Mg2SSe (R-3m), -1% biaxial strain in the (0001) plane | PBEsol | elastic strain energy: 2.179 meV/atom | average in-plane stress (tensile positive): -1.588 GPa
Be4CdTe5 (I-4m2), -0.8% uniaxial strain along [001] | GFN1-xTB (tight binding) | elastic strain energy: 0.398 meV/atom | σ_uniaxial (tensile > 0): -0.672 GPa
stishovite (SiO2) (P42/mnm), -3% uniaxial strain along [100], other dimensions held | PET-OMAD-S+D3(BJ) (machine-learned potential) | elastic strain energy: 9.962 meV/atom | σ_uniaxial (tensile > 0): -14.27 GPa
Cs4TlCl5 (I4, No. 79), ε_[100] = +1.2%, uniaxial | SevenNet-l3i5+D3(BJ) (machine-learned potential) | elastic strain energy: 0.274 meV/atom | σ_uniaxial (tensile > 0): 0.187 GPa
ScAl2CNO (R-3m, No. 166), ε_[11-20] = +1.5%, uniaxial | PBEsol | elastic strain energy: 2.441 meV/atom | σ_uniaxial (tensile > 0): 4.677 GPa
Tl2ZrCl4IBr (Cm, No. 8), +1.5% biaxial strain parallel to (001) | PBEsol | elastic strain energy: 1.067 meV/atom | average in-plane stress (tensile positive): 0.358 GPa
ordered Cd0.4Zn0.6S0.6Se0.4 (Imm2, No. 44), +1% biaxial strain parallel to (010) | MACE-MPA-0+D3(BJ) (machine-learned potential) | elastic strain energy: 1.554 meV/atom | average in-plane stress (tensile positive): 1.079 GPa
PdNi2Ga (P4/mmm, No. 123), -1.6% biaxial strain parallel to (110) | PET-OMat-S (machine-learned potential) | elastic strain energy: 5.719 meV/atom | average in-plane stress (tensile positive): -4.550 GPa
BeZn4S3Te2 (R3m, No. 160), -1% biaxial strain parallel to (10-10) | r2SCAN+D3(BJ)-ATM | elastic strain energy: 1.662 meV/atom | average in-plane stress (tensile positive): -1.230 GPa
BSiPN4 (R3, No. 146), (10-10) plane strained biaxially by +4.5%, remaining dimensions unchanged | PBEsol | elastic strain energy: 70.17 meV/atom | average in-plane stress (tensile positive): 19.33 GPa
1T-TiS2 (P-3m1), +1.12% shear strain between [11-20] and [1-100] | r2SCAN+D3(BJ)-ATM | elastic strain energy: 0.464 meV/atom | shearing stress: 0.685 GPa
ordered Sc0.25Ga0.5Al0.25N (P3m1, No. 156), -4.5% biaxial strain parallel to (0001) | LDA | elastic strain energy: 59.88 meV/atom | average in-plane stress (tensile positive): -19.55 GPa
SrGa4O7 (C2/c, No. 15), ε_[001] = +0.8%, uniaxial | r²SCAN | elastic strain energy: 0.408 meV/atom | σ_uniaxial (tensile > 0): 1.153 GPa
ordered ZnS0.5Te0.5 (P-4m2, No. 115), ε_[001] = +0.8%, uniaxial | Stillinger-Weber (force field) | elastic strain energy: 0.301 meV/atom | σ_uniaxial (tensile > 0): 0.480 GPa
Pb4SnS4Se (R-3m, No. 166), -2% biaxial strain parallel to (0001) | GAM | elastic strain energy: 6.000 meV/atom | average in-plane stress (tensile positive): -1.631 GPa
C (carbon) (R-3m, No. 166), ε_[0001] = +2.4%, uniaxial | SCAN+rVV10 | elastic strain energy: 0.453 meV/atom | σ_uniaxial (tensile > 0): 0.870 GPa
Sr2TeBr2 (R-3m, No. 166), ε = +2.25% along [0001], all other strain components zero | r2SCAN+D3(BJ) | elastic strain energy: 0.994 meV/atom | σ_uniaxial (tensile > 0): 0.359 GPa
Ag2TlBiCl6 (R3), +1% biaxial strain in the (0001) plane | PBEsol | elastic strain energy: 0.461 meV/atom | average in-plane stress (tensile positive): 0.274 GPa
Li2CaMgBr4Cl2 (P1, No. 1), ε_[010] = +2%, uniaxial | PBEsol | elastic strain energy: 1.005 meV/atom | σ_uniaxial (tensile > 0): 0.672 GPa
AlB2N2P (I-4m2), -1.5% uniaxial strain along [001] | r²SCAN | elastic strain energy: 2.343 meV/atom | σ_uniaxial (tensile > 0): -5.102 GPa
Bi2O2Se (bismuth oxyselenide) (I4/mmm, No. 139), [001]–[110] shear strain: +4.5% | AM05 | elastic strain energy: 2.173 meV/atom | shearing stress: 0.912 GPa
CdSnPAs (I212121), +1% biaxial strain in the (100) plane | r²SCAN | elastic strain energy: 1.307 meV/atom | average in-plane stress (tensile positive): 0.767 GPa
2H-SnS2 (P-3m1), +2.25% shear strain between [1-100] and [0001] | PET-MAD-S 1.6+D3(BJ) (machine-learned potential) | elastic strain energy: 0.421 meV/atom | shearing stress: 0.234 GPa
ordered Ga0.25Al0.75N (Amm2, No. 38), -0.5% biaxial strain parallel to (001) | PBEsol | elastic strain energy: 0.484 meV/atom | average in-plane stress (tensile positive): -1.370 GPa
ordered Si0.25Ge0.75 (R3m, No. 160), +3% biaxial strain parallel to (0001) | rev-vdW-DF2 | elastic strain energy: 18.99 meV/atom | average in-plane stress (tensile positive): 4.072 GPa
ilmenite-type zinc metatitanate (R-3, No. 148), ε_[0001] = +1.5%, uniaxial | PET-OMat-S+D3(BJ) (machine-learned potential) | elastic strain energy: 1.360 meV/atom | σ_uniaxial (tensile > 0): 2.744 GPa
anatase TiO2 (I41/amd), +3% shear strain between [001] and [100] | r2SCAN+D3(BJ)-ATM | elastic strain energy: 1.597 meV/atom | shearing stress: 1.508 GPa
NiAs-type IrSn (P6_3/mmc, No. 194), +1.5% biaxial strain parallel to (11-20) | MACE-MPA-0 (machine-learned potential) | elastic strain energy: 5.533 meV/atom | average in-plane stress (tensile positive): 2.878 GPa
alpha-tin, +1.2% biaxial strain parallel to (001) | HSE06 | elastic strain energy: 1.977 meV/atom | average in-plane stress (tensile positive): 0.804 GPa
SrCdCu4O6 (Pmm2, No. 25), (001) plane strained biaxially by +3.6%, remaining dimensions unchanged | r²SCAN (remark: doubtful: two programs disagree under PBEsol) | elastic strain energy: 30.39 meV/atom
B2PAs (P-4m2), +1.5% biaxial strain in the (100) plane | r²SCAN | elastic strain energy: 7.039 meV/atom | average in-plane stress (tensile positive): 5.793 GPa
CaZnOS (calcium zinc oxysulfide) (P6_3mc, No. 186), ε = +1.5% along [11-20], all other strain components zero | r2SCAN+D3(BJ) | elastic strain energy: 1.675 meV/atom | σ_uniaxial (tensile > 0): 2.075 GPa